Calculated properties

Ga-site W in InGaZnO₄ (space group P2/m, #10) (with its cations ordered, in its lowest form at each charge) was studied in HSE06 hybrid DFT (remark: the supercell may bias an open shell's anisotropy; not checked against measurements), where its change in formation energy at a hydrostatic volume change of -1.5% (charge +2, Fermi level at the valence band top) equals 184 meV, its change in formation energy at a hydrostatic volume change of +1.5% (charge +2, Fermi level at the valence band top) equals -177 meV, its change in formation energy at -2% biaxial strain in the (001) plane (charge +2, Fermi level at the valence band top) equals -132 meV, its change in formation energy at +2% biaxial strain in the (001) plane (charge +2, Fermi level at the valence band top) equals 127 meV, its change in formation energy at -1% strain under uniaxial stress along [100] (charge +2, Fermi level at the valence band top) equals -15 meV and its change in formation energy at +1% strain under uniaxial stress along [100] (charge +2, Fermi level at the valence band top) equals 13 meV.